GGA-PBEsol gives Mg6O5S (space group P2/m) (-2.25% uniaxial strain along [010]) (remark: doubtful) a hole mass (harmonic mean over directions) of 0.524 m_e. DFT-LDA predicts that HfTe₂ (space group #164) has a lowest optical phonon at the zone centre (negative if imaginary) of 103.4 cm⁻¹.